Calculated properties

Formula	System	Functional	Remark	Result
gas-phase abstraction Ti(CH3CH(CH3)O)4 + H → Ti(CH3CH(CH3)O)3(CH3C(CH3)O) + H2	-	transition-state theory with Eckart tunneling on PBE0-D3(BJ)//ωB97X-D3(BJ)	not checked against measurements	log10 of the rate constant in cm³ molecule⁻¹ s⁻¹ (100 °C, high-pressure limit) -10.4; log10 of the rate constant in cm³ molecule⁻¹ s⁻¹ (200 °C, high-pressure limit) -10.4; log10 of the rate constant in cm³ molecule⁻¹ s⁻¹ (300 °C, high-pressure limit) -10.4; log10 of the rate constant in cm³ molecule⁻¹ s⁻¹ (400 °C, high-pressure limit) -10.4
gas-phase protolysis WH(NH2)Cp2 + NH3 → W(NH2)2Cp2 + H2	-	transition-state theory with Eckart tunneling on r2SCAN-D4//ωB97X-D3(BJ)	the same calculation in ωB97M-V missed its lab check on rates	log10 of the rate constant in cm³ molecule⁻¹ s⁻¹ (100 °C, high-pressure limit) -35.0; log10 of the rate constant in cm³ molecule⁻¹ s⁻¹ (200 °C, high-pressure limit) -30.5; log10 of the rate constant in cm³ molecule⁻¹ s⁻¹ (300 °C, high-pressure limit) -27.5; log10 of the rate constant in cm³ molecule⁻¹ s⁻¹ (400 °C, high-pressure limit) -25.4
the gas-phase silylation Sc(N(CH3)2)3 + Si2H6 → Sc(N(CH3)2)2(SiH3) + SiH3N(CH3)2	-	transition-state theory with Eckart tunneling on ωB97M-V//ωB97X-D3(BJ)	not checked against measurements; overstated, as the saddle lies below the reactants	log10 of the rate constant in cm³ molecule⁻¹ s⁻¹ (100 °C, high-pressure limit) -14.6; log10 of the rate constant in cm³ molecule⁻¹ s⁻¹ (200 °C, high-pressure limit) -14.7; log10 of the rate constant in cm³ molecule⁻¹ s⁻¹ (300 °C, high-pressure limit) -14.8; log10 of the rate constant in cm³ molecule⁻¹ s⁻¹ (400 °C, high-pressure limit) -14.9
insertion channel of the gas-phase SiHCl + SiBr$_{4}$ reaction leading to SiHBrClSiBr$_{3}$	-	transition-state theory with Eckart tunneling on CCSD(T)//ωB97X-D3(BJ)	the same calculation in ωB97M-V missed its lab check on rates; may be far slower at low pressure; its basis overbinds saddles with such heavy atoms, so the barrier is probably too low	log10 of the rate constant in cm³ molecule⁻¹ s⁻¹ (100 °C, high-pressure limit) -16.4; log10 of the rate constant in cm³ molecule⁻¹ s⁻¹ (200 °C, high-pressure limit) -16.0; log10 of the rate constant in cm³ molecule⁻¹ s⁻¹ (300 °C, high-pressure limit) -15.6; log10 of the rate constant in cm³ molecule⁻¹ s⁻¹ (400 °C, high-pressure limit) -15.4
exchange reaction SiHCl$_{3}$(g) + In(CH$_{3}$)$_{3}$(g) → SiCl$_{3}$CH$_{3}$(g) + InH(CH$_{3}$)$_{2}$(g)	-	transition-state theory with Eckart tunneling on r2SCAN-D4//ωB97X-D3(BJ)	not checked against measurements	log10 of the rate constant in cm³ molecule⁻¹ s⁻¹ (100 °C, high-pressure limit) -27.6; log10 of the rate constant in cm³ molecule⁻¹ s⁻¹ (200 °C, high-pressure limit) -25.1; log10 of the rate constant in cm³ molecule⁻¹ s⁻¹ (300 °C, high-pressure limit) -23.4; log10 of the rate constant in cm³ molecule⁻¹ s⁻¹ (400 °C, high-pressure limit) -22.2
gas-phase protolysis Pt(MeCp)(CH3)3 + HBr → Pt(MeCp)(CH3)2Br + CH4	-	transition-state theory with Eckart tunneling on PW6B95-D3(BJ)//ωB97X-D3(BJ)	the same calculation in ωB97M-V missed its lab check on rates	log10 of the rate constant in cm³ molecule⁻¹ s⁻¹ (100 °C, high-pressure limit) -26.2; log10 of the rate constant in cm³ molecule⁻¹ s⁻¹ (200 °C, high-pressure limit) -23.6; log10 of the rate constant in cm³ molecule⁻¹ s⁻¹ (300 °C, high-pressure limit) -21.9; log10 of the rate constant in cm³ molecule⁻¹ s⁻¹ (400 °C, high-pressure limit) -20.6
gas-phase formation of WO(PH$_{2}$)Cl$_{3}$ and HCl from WOCl$_{4}$ and PH$_{3}$ by protonolysis	-	transition-state theory with Eckart tunneling on CCSD(T)//ωB97X-D3(BJ)	the same calculation in ωB97M-V missed its lab check on rates; its basis overbinds saddles with such heavy atoms, so the barrier is probably too low	log10 of the rate constant in cm³ molecule⁻¹ s⁻¹ (100 °C, high-pressure limit) -23.7; log10 of the rate constant in cm³ molecule⁻¹ s⁻¹ (200 °C, high-pressure limit) -21.5; log10 of the rate constant in cm³ molecule⁻¹ s⁻¹ (300 °C, high-pressure limit) -20.1; log10 of the rate constant in cm³ molecule⁻¹ s⁻¹ (400 °C, high-pressure limit) -19.0
gas-phase reaction Ru(dmbd)(CO)2 + Si(CH3)(OSiH3)3 → Ru(Si(OSiH3)3)(dmbd)(CH3)(CO)2	second reactant: a molecular model of a methyl; surface modeled: a low-k organosilicate; dmbd: 2,3-dimethylbutadiene	transition-state theory with Eckart tunneling on r2SCAN-D4//ωB97X-D3(BJ)	not checked against measurements; the pair has a much lower bound form, so the molecule may stay on the site instead; part of the path wasn't followed, so the barrier may be higher	log10 of the rate constant in cm³ molecule⁻¹ s⁻¹ (100 °C, high-pressure limit) -23.8; log10 of the rate constant in cm³ molecule⁻¹ s⁻¹ (200 °C, high-pressure limit) -22.5; log10 of the rate constant in cm³ molecule⁻¹ s⁻¹ (300 °C, high-pressure limit) -21.7; log10 of the rate constant in cm³ molecule⁻¹ s⁻¹ (400 °C, high-pressure limit) -21.0
the gas-phase silylation ReCl5 + SiH4 → Re(SiH3)Cl4 + HCl	-	transition-state theory with Eckart tunneling on ωB97M-V//ωB97X-D3(BJ)	not checked against measurements; strong spin-orbit coupling is left out	log10 of the rate constant in cm³ molecule⁻¹ s⁻¹ (100 °C, high-pressure limit) -26.3; log10 of the rate constant in cm³ molecule⁻¹ s⁻¹ (200 °C, high-pressure limit) -23.4; log10 of the rate constant in cm³ molecule⁻¹ s⁻¹ (300 °C, high-pressure limit) -21.4; log10 of the rate constant in cm³ molecule⁻¹ s⁻¹ (400 °C, high-pressure limit) -20.0
formation of RhH(PH$_{2}$)Cl(CO)$_{2}$ from RhCl(CO)$_{2}$ and PH$_{3}$ by gas-phase oxidative addition	-	transition-state theory with Eckart tunneling on CCSD(T)//ωB97X-D3(BJ)	the same calculation in ωB97M-V missed its lab check on rates; overstated, as the saddle lies below the reactants; may be far slower at low pressure; the pair may be trapped as a complex; its basis overbinds saddles with such heavy atoms, so the barrier is probably too low	log10 of the rate constant in cm³ molecule⁻¹ s⁻¹ (100 °C, high-pressure limit) -9.4; log10 of the rate constant in cm³ molecule⁻¹ s⁻¹ (200 °C, high-pressure limit) -9.6; log10 of the rate constant in cm³ molecule⁻¹ s⁻¹ (300 °C, high-pressure limit) -10.0; log10 of the rate constant in cm³ molecule⁻¹ s⁻¹ (400 °C, high-pressure limit) -10.4
gas-phase formation of InBrCl$_{2}$ and HCl from InCl$_{3}$ and HBr by protonolysis	-	transition-state theory with Eckart tunneling on ωB97M-V//ωB97X-D3(BJ)	this method missed its lab check on rates; overstated, as the saddle lies below the reactants	log10 of the rate constant in cm³ molecule⁻¹ s⁻¹ (100 °C, high-pressure limit) -11.5; log10 of the rate constant in cm³ molecule⁻¹ s⁻¹ (200 °C, high-pressure limit) -11.8; log10 of the rate constant in cm³ molecule⁻¹ s⁻¹ (300 °C, high-pressure limit) -12.0; log10 of the rate constant in cm³ molecule⁻¹ s⁻¹ (400 °C, high-pressure limit) -12.1
gas-phase [Co(tmeda)Cl$_{2}$] + CH$_{3}$ ⟶ [Co(CH$_{3}$N(CH$_{2}$)CH$_{2}$CH$_{2}$N(CH$_{3}$)CH$_{3}$)Cl$_{2}$] + CH$_{4}$	tmeda: tetramethylethylenediamine	transition-state theory with Eckart tunneling on ωB97M-V//ωB97X-D3(BJ)	not checked against measurements; spin-contaminated	log10 of the rate constant in cm³ molecule⁻¹ s⁻¹ (100 °C, high-pressure limit) -19.4; log10 of the rate constant in cm³ molecule⁻¹ s⁻¹ (200 °C, high-pressure limit) -18.4; log10 of the rate constant in cm³ molecule⁻¹ s⁻¹ (300 °C, high-pressure limit) -17.6; log10 of the rate constant in cm³ molecule⁻¹ s⁻¹ (400 °C, high-pressure limit) -17.0
homogeneous gas-phase step Pt(2,4-pentanedionate)2 + Cl ⟶ Pt(CH$_{3}$C(O)CHC(CH$_{2}$)O)(2,4-pentanedionate) + HCl	acac: acetylacetonate	transition-state theory with Eckart tunneling on ωB97M-V//ωB97X-D3(BJ)	not checked against measurements	log10 of the rate constant in cm³ molecule⁻¹ s⁻¹ (100 °C, high-pressure limit) -10.8; log10 of the rate constant in cm³ molecule⁻¹ s⁻¹ (200 °C, high-pressure limit) -10.9; log10 of the rate constant in cm³ molecule⁻¹ s⁻¹ (300 °C, high-pressure limit) -10.9; log10 of the rate constant in cm³ molecule⁻¹ s⁻¹ (400 °C, high-pressure limit) -10.9
gas-phase oxidative addition TaHCp2 + NH3 → TaH2(NH2)Cp2	-	transition-state theory with Eckart tunneling on r2SCAN-D4//ωB97X-D3(BJ)	the same calculation in ωB97M-V missed its lab check on rates; needs a change of spin, so may be far slower; another path, which needs no crossing of spins, may set the rate; may be far slower at low pressure; strong spin-orbit coupling is left out	log10 of the rate constant in cm³ molecule⁻¹ s⁻¹ (100 °C, singlet path, high-pressure limit) -16.7; log10 of the rate constant in cm³ molecule⁻¹ s⁻¹ (200 °C, singlet path, high-pressure limit) -16.2; log10 of the rate constant in cm³ molecule⁻¹ s⁻¹ (300 °C, singlet path, high-pressure limit) -15.7; log10 of the rate constant in cm³ molecule⁻¹ s⁻¹ (400 °C, singlet path, high-pressure limit) -15.4
reaction WO$_{2}$Cl$_{2}$(g) + Si$_{2}$Cl$_{6}$(g) → WO$_{2}$(SiCl$_{3}$)Cl(g) + SiCl$_{4}$(g)	-	transition-state theory with Eckart tunneling on PBE0-D3(BJ)//ωB97X-D3(BJ)	not checked against measurements	log10 of the rate constant in cm³ molecule⁻¹ s⁻¹ (100 °C, high-pressure limit) -47.7; log10 of the rate constant in cm³ molecule⁻¹ s⁻¹ (200 °C, high-pressure limit) -41.0; log10 of the rate constant in cm³ molecule⁻¹ s⁻¹ (300 °C, high-pressure limit) -36.6; log10 of the rate constant in cm³ molecule⁻¹ s⁻¹ (400 °C, high-pressure limit) -33.5
gas-phase formation of MoO(CH$_{3}$CH$_{2}$O)Cl$_{3}$ and HCl from MoOCl$_{4}$ and CH$_{3}$CH$_{2}$OH by protonolysis	-	transition-state theory with Eckart tunneling on PW6B95-D3(BJ)//ωB97X-D3(BJ)	the same calculation in ωB97M-V missed its lab check on rates	log10 of the rate constant in cm³ molecule⁻¹ s⁻¹ (100 °C, high-pressure limit) -15.5; log10 of the rate constant in cm³ molecule⁻¹ s⁻¹ (200 °C, high-pressure limit) -15.4; log10 of the rate constant in cm³ molecule⁻¹ s⁻¹ (300 °C, high-pressure limit) -15.3; log10 of the rate constant in cm³ molecule⁻¹ s⁻¹ (400 °C, high-pressure limit) -15.1
gas-phase ligand exchange Ti(CH3)2CpCl + Al(CH3)3 → Ti(CH3)3Cp + Al(CH3)2Cl	-	transition-state theory with Eckart tunneling on PW6B95-D3(BJ)//ωB97X-D3(BJ)	not checked against measurements; overstated, as the saddle lies below the reactants	log10 of the rate constant in cm³ molecule⁻¹ s⁻¹ (100 °C, high-pressure limit) -13.3; log10 of the rate constant in cm³ molecule⁻¹ s⁻¹ (200 °C, high-pressure limit) -12.7; log10 of the rate constant in cm³ molecule⁻¹ s⁻¹ (300 °C, high-pressure limit) -13.0; log10 of the rate constant in cm³ molecule⁻¹ s⁻¹ (400 °C, high-pressure limit) -13.4
the gas-phase protolysis TiBr4 + CH3C(O)OH → Ti(CH3C(O)O)Br3 + HBr	-	transition-state theory with Eckart tunneling on PBE0-D3(BJ)//ωB97X-D3(BJ)	the same calculation in ωB97M-V missed its lab check on rates	log10 of the rate constant in cm³ molecule⁻¹ s⁻¹ (100 °C, high-pressure limit) -15.8; log10 of the rate constant in cm³ molecule⁻¹ s⁻¹ (200 °C, high-pressure limit) -15.4; log10 of the rate constant in cm³ molecule⁻¹ s⁻¹ (300 °C, high-pressure limit) -15.1; log10 of the rate constant in cm³ molecule⁻¹ s⁻¹ (400 °C, high-pressure limit) -14.9
the gas-phase abstraction Al(CH3CH(CH3)O)(CH3)2 + F → Al(CH3C(CH3)O)(CH3)2 + HF	-	transition-state theory with Eckart tunneling on r2SCAN-D4//ωB97X-D3(BJ)	in ωB97M-V at 300 °C it's limited by collisions, so only an upper bound; overstated, as the saddle lies below the reactants; the pair may be trapped as a complex	log10 of the rate constant in cm³ molecule⁻¹ s⁻¹ (100 °C, high-pressure limit) -9.3; log10 of the rate constant in cm³ molecule⁻¹ s⁻¹ (200 °C, high-pressure limit) -9.2; log10 of the rate constant in cm³ molecule⁻¹ s⁻¹ (300 °C, high-pressure limit) -9.2; log10 of the rate constant in cm³ molecule⁻¹ s⁻¹ (400 °C, high-pressure limit) -9.1
gas-phase formation of W(CH$_{3}$S)Cl$_{5}$ and HCl from WCl$_{6}$ and CH$_{3}$SH by protonolysis	-	transition-state theory with Eckart tunneling on PBE0-D3(BJ)//ωB97X-D3(BJ) (ωB97X-V for some structures)	the same calculation in ωB97M-V missed its lab check on rates	log10 of the rate constant in cm³ molecule⁻¹ s⁻¹ (100 °C, high-pressure limit) -24.8; log10 of the rate constant in cm³ molecule⁻¹ s⁻¹ (200 °C, high-pressure limit) -22.5; log10 of the rate constant in cm³ molecule⁻¹ s⁻¹ (300 °C, high-pressure limit) -20.9; log10 of the rate constant in cm³ molecule⁻¹ s⁻¹ (400 °C, high-pressure limit) -19.8
gas-phase [Co(tmeda)Cl$_{2}$] + OH ⟶ [Co(CH$_{3}$N(CH$_{2}$)CH$_{2}$CH$_{2}$N(CH$_{3}$)CH$_{3}$)Cl$_{2}$] + H$_{2}$O	tmeda: tetramethylethylenediamine	transition-state theory with Eckart tunneling on PBE0-D3(BJ)//ωB97X-D3(BJ)	not checked against measurements; spin-contaminated; a far lower saddle may exist; overstated, as the saddle lies below the reactants	log10 of the rate constant in cm³ molecule⁻¹ s⁻¹ (100 °C, high-pressure limit) -9.3; log10 of the rate constant in cm³ molecule⁻¹ s⁻¹ (200 °C, high-pressure limit) -9.3; log10 of the rate constant in cm³ molecule⁻¹ s⁻¹ (300 °C, high-pressure limit) -9.5; log10 of the rate constant in cm³ molecule⁻¹ s⁻¹ (400 °C, high-pressure limit) -9.9
the gas-phase protolysis SiF4 + H2O2 → SiF3OOH + HF	-	transition-state theory with Eckart tunneling on ωB97M-V//ωB97X-D3(BJ)	this method missed its lab check on rates	log10 of the rate constant in cm³ molecule⁻¹ s⁻¹ (100 °C, high-pressure limit) -29.4; log10 of the rate constant in cm³ molecule⁻¹ s⁻¹ (200 °C, high-pressure limit) -26.0; log10 of the rate constant in cm³ molecule⁻¹ s⁻¹ (300 °C, high-pressure limit) -23.8; log10 of the rate constant in cm³ molecule⁻¹ s⁻¹ (400 °C, high-pressure limit) -22.2
RhCl(PF3) + CH3OH → RhH(CH3O)Cl(PF3) (gas phase, oxidative addition)	-	transition-state theory with Eckart tunneling on r2SCAN-D4//ωB97X-D3(BJ)	the same calculation in ωB97M-V missed its lab check on rates; needs a change of spin, so may be far slower; another path, which needs no crossing of spins, may set the rate; may be far slower at low pressure	log10 of the rate constant in cm³ molecule⁻¹ s⁻¹ (100 °C, singlet path, high-pressure limit) -10.8; log10 of the rate constant in cm³ molecule⁻¹ s⁻¹ (200 °C, singlet path, high-pressure limit) -11.6; log10 of the rate constant in cm³ molecule⁻¹ s⁻¹ (300 °C, singlet path, high-pressure limit) -12.1; log10 of the rate constant in cm³ molecule⁻¹ s⁻¹ (400 °C, singlet path, high-pressure limit) -12.5
the gas-phase protolysis Pt(MeCp)(CH3)3 + CH3C(O)OH → Pt(CH3C(O)O)(MeCp)(CH3)2 + CH4	-	transition-state theory with Eckart tunneling on PW6B95-D3(BJ)//ωB97X-D3(BJ)	the same calculation in ωB97M-V missed its lab check on rates	log10 of the rate constant in cm³ molecule⁻¹ s⁻¹ (100 °C, high-pressure limit) -32.7; log10 of the rate constant in cm³ molecule⁻¹ s⁻¹ (200 °C, high-pressure limit) -29.2; log10 of the rate constant in cm³ molecule⁻¹ s⁻¹ (300 °C, high-pressure limit) -26.8; log10 of the rate constant in cm³ molecule⁻¹ s⁻¹ (400 °C, high-pressure limit) -25.1
the gas-phase abstraction MoH2(EtCp)2 + CH3 → MoH(EtCp)2 + CH4	-	transition-state theory with Eckart tunneling on ωB97M-V//ωB97X-D3(BJ)	not checked against measurements	log10 of the rate constant in cm³ molecule⁻¹ s⁻¹ (100 °C, high-pressure limit) -13.9; log10 of the rate constant in cm³ molecule⁻¹ s⁻¹ (200 °C, high-pressure limit) -13.7; log10 of the rate constant in cm³ molecule⁻¹ s⁻¹ (300 °C, high-pressure limit) -13.5; log10 of the rate constant in cm³ molecule⁻¹ s⁻¹ (400 °C, high-pressure limit) -13.4
exchange reaction SiHCl(CH$_{2}$CH$_{3}$)$_{2}$(g) + Zn(C$_{2}$H$_{5}$)$_{2}$(g) → SiH(CH$_{2}$CH$_{3}$)$_{3}$(g) + Zn(C$_{2}$H$_{5}$)Cl(g)	-	transition-state theory with Eckart tunneling on ωB97M-V//ωB97X-D3(BJ)	not checked against measurements	log10 of the rate constant in cm³ molecule⁻¹ s⁻¹ (100 °C, high-pressure limit) -30.8; log10 of the rate constant in cm³ molecule⁻¹ s⁻¹ (200 °C, high-pressure limit) -27.8; log10 of the rate constant in cm³ molecule⁻¹ s⁻¹ (300 °C, high-pressure limit) -25.8; log10 of the rate constant in cm³ molecule⁻¹ s⁻¹ (400 °C, high-pressure limit) -24.4
gas-phase insertion Pt(CH3)3Cp + SiHCl → Pt(SiHClCH3)(CH3)2Cp	-	transition-state theory with Eckart tunneling on PBE0-D3(BJ)//ωB97X-D3(BJ)	the same calculation in ωB97M-V missed its lab check on rates; may be far slower at low pressure; another path may be far faster	log10 of the rate constant in cm³ molecule⁻¹ s⁻¹ (100 °C, high-pressure limit) -16.5; log10 of the rate constant in cm³ molecule⁻¹ s⁻¹ (200 °C, high-pressure limit) -16.4; log10 of the rate constant in cm³ molecule⁻¹ s⁻¹ (300 °C, high-pressure limit) -16.2; log10 of the rate constant in cm³ molecule⁻¹ s⁻¹ (400 °C, high-pressure limit) -16.1
gas-phase abstraction Ti(N(CH3)2)2Cl2 + OH → Ti(CH3NCH2)(N(CH3)2)Cl2 + H2O	-	transition-state theory with Eckart tunneling on r2SCAN-D4//ωB97X-D3(BJ)	not checked against measurements; in ωB97M-V at 300 °C it's limited by collisions, so only an upper bound; overstated, as the saddle lies below the reactants	log10 of the rate constant in cm³ molecule⁻¹ s⁻¹ (100 °C, high-pressure limit) -9.3; log10 of the rate constant in cm³ molecule⁻¹ s⁻¹ (200 °C, high-pressure limit) -9.2; log10 of the rate constant in cm³ molecule⁻¹ s⁻¹ (300 °C, high-pressure limit) -9.2; log10 of the rate constant in cm³ molecule⁻¹ s⁻¹ (400 °C, high-pressure limit) -9.1
gas-phase formation of Hf(NH$_{2}$NH)(CH$_{3}$O)$_{3}$ and CH$_{3}$OH from Hf(CH$_{3}$O)$_{4}$ and N$_{2}$H$_{4}$ by protonolysis	-	transition-state theory with Eckart tunneling on r2SCAN-D4//ωB97X-D3(BJ)	the same calculation in ωB97M-V missed its lab check on rates	log10 of the rate constant in cm³ molecule⁻¹ s⁻¹ (100 °C, high-pressure limit) -14.6; log10 of the rate constant in cm³ molecule⁻¹ s⁻¹ (200 °C, high-pressure limit) -14.0; log10 of the rate constant in cm³ molecule⁻¹ s⁻¹ (300 °C, high-pressure limit) -13.9; log10 of the rate constant in cm³ molecule⁻¹ s⁻¹ (400 °C, high-pressure limit) -13.8
the gas-phase protolysis Sn(CH3O)(CH3)3 + CH3OH → Sn(CH3O)2(CH3)2 + CH4	-	transition-state theory with Eckart tunneling on ωB97M-V//ωB97X-D3(BJ)	this method missed its lab check on rates	log10 of the rate constant in cm³ molecule⁻¹ s⁻¹ (100 °C, high-pressure limit) -30.4; log10 of the rate constant in cm³ molecule⁻¹ s⁻¹ (200 °C, high-pressure limit) -27.1; log10 of the rate constant in cm³ molecule⁻¹ s⁻¹ (300 °C, high-pressure limit) -24.9; log10 of the rate constant in cm³ molecule⁻¹ s⁻¹ (400 °C, high-pressure limit) -23.3
the gas-phase abstraction Sn(N(CH3)2)4 + CH3 → Sn(CH3NCH2)(N(CH3)2)3 + CH4	-	transition-state theory with Eckart tunneling on PW6B95-D3(BJ)//ωB97X-D3(BJ)	-	log10 of the rate constant in cm³ molecule⁻¹ s⁻¹ (100 °C, high-pressure limit) -14.9; log10 of the rate constant in cm³ molecule⁻¹ s⁻¹ (200 °C, high-pressure limit) -14.5; log10 of the rate constant in cm³ molecule⁻¹ s⁻¹ (300 °C, high-pressure limit) -14.1; log10 of the rate constant in cm³ molecule⁻¹ s⁻¹ (400 °C, high-pressure limit) -13.8
exchange reaction IrCl(CO)$_{3}$(g) + Si$_{2}$H$_{6}$(g) → IrH(CO)$_{3}$(g) + SiH$_{3}$SiH$_{2}$Cl(g)	-	transition-state theory with Eckart tunneling on ωB97M-V//ωB97X-D3(BJ)	not checked against measurements	log10 of the rate constant in cm³ molecule⁻¹ s⁻¹ (100 °C, high-pressure limit) -19.8; log10 of the rate constant in cm³ molecule⁻¹ s⁻¹ (200 °C, high-pressure limit) -18.8; log10 of the rate constant in cm³ molecule⁻¹ s⁻¹ (300 °C, high-pressure limit) -18.1; log10 of the rate constant in cm³ molecule⁻¹ s⁻¹ (400 °C, high-pressure limit) -17.6